DFT results

Compound & Symmetry & Theory & Theoretical energy band gap [eV] \\
\hline
InNb₂O₄F₂ & No. 141 & r²SCAN & 0.0 \\
BeAl₂SiN₄ & No. 82 & DD-RSH-CAM & 5.7 \\
calcium tantalum oxide CaTa₂O₄ & No. 60 & HSE06 & 2.2 \\
barium cerium nitride BaCeN₂ & No. 194 & HSE06 & 1.4 \\